DFT results

HSE06 on r2SCAN geometries gives an O atom (bonded to 2 In, 1 Ga and 1 Zn; 3.08 Å from the defect) at an O vacancy holding two H (charge +2; as one H on metal and a hydroxyl; the missing O was bonded to 2 Ga and 1 Zn; nearest metals Ga at 1.8 Å, Ga at 1.9 Å, Zn at 2.5 Å, Zn at 3.9 Å and Ga at 3.9 Å) in amorphous-phase InGaZnO4 (remark: such values missed their lab check; a learned potential made the glass) a ¹⁷O quadrupole coupling C_Q (eQV_zz/h) of 2.81 MHz.
LAK on r2SCAN geometries predicts that an O atom (bonded to 2 In and 1 Ga; 2.73 Å from the defect) at interstitial H (charge -1; as H on metal; nearest metals In at 2.0 Å, In at 2.0 Å, In at 2.5 Å, In at 3.0 Å and Zn at 3.1 Å) in amorphous indium gallium zinc oxide with an atomic ratio of In:Ga:Zn = 10:1:1 (remark: such values missed their lab check; a learned potential made the glass; usually not the lowest form at this charge) has a ¹⁷O quadrupole coupling C_Q (eQV_zz/h) of 4.42 MHz.